At the PBEsol ΔSCF on r2SCAN+rVV10 geometries level, an O atom (bonded to C, and to 2 Hf of the surface; accepting an H bond from O) of intact adsorbed CO2 on hydroxyl-covered monoclinic HfO2(001) with a bridging OH density of 7.6 × 10¹⁴ cm⁻² (coverage 0.95 per nm²) (remark: not checked against measurements; a bond of the surface opens) shows an O 1s binding energy shift relative to O bonded to C in gas-phase CO2 of -4.56 eV.